First-principles data

O vacancy with added N near the amorphous SiO₂/amorphous InGaZnO₄ interface (model 2), 1.3 Å into the a-InGaZnO₄ from interface 2 / HISS (remark: one site in one model; a metastable level in HSE06; includes a wider rearrangement of the stack; an unsure charge correction; the same calculation in HSE06 missed its lab check) / +5/+4 trap level above the valence band edge of amorphous InGaZnO₄ 2.23 eV
Ga vacancy near the amorphous HfO₂/amorphous InGaZnO₄ interface, 1.0 Å into the a-InGaZnO₄ from interface 1 / TASK (remark: one site in one model; a metastable level in HSE06; the glass itself may hold the carrier; includes a wider rearrangement of the stack; an unsure charge correction; a broken-symmetry spin state; the same calculation in HSE06 missed its lab check) / +4/+3 trap level above the valence band edge of amorphous InGaZnO₄ 0.46 eV / +2/+1 trap level above the valence band edge of amorphous InGaZnO₄ 0.38 eV / +1/0 trap level above the valence band edge of amorphous InGaZnO₄ 0.06 eV
titanium on the gallium site near the interface of a-Al₂O₃ on a-InGaZnO₄, z = 0.5 Å into a-InGaZnO₄ (z = 0 at interface 2), bonding neighbors: 5 O / HSE06 (remark: one site in one model; one charge is only metastable; the glass itself may hold the carrier) / +1/0 trap level above the valence band edge of amorphous InGaZnO₄ 3.50 eV / EC − Et (+1/0, a-InGaZnO₄) -0.88 eV / +1/0 trap level above the valence band edge of amorphous Al₂O₃ 3.37 eV / EC − Et (+1/0, a-Al₂O₃) 2.06 eV